First-principles data

TASK on r²SCAN geometries gives Zn2SnO4 (P4122) doped with Hf on 3.12% of the Zn sites (7.7×10²⁰ cm⁻³) (r2SCAN cell dimensions of the dopant-free crystal, periodic neutral dopants on 6-coordinate sites with O ligands, spin-orbit effects excluded) (remark: not checked against measurements) a center of the conduction-band Hf d level relative to the valence band edge of 5.83 eV, an energy above the valence band edge of the bottom of the conduction-band Hf d level of 5.45 eV, an E_max(Hf d level in CB) − Ev of 6.33 eV, a filling fraction of the Hf d band within the conduction band of 0.0 % and a weight on the Hf site of the Hf d level in the CB of 35 %.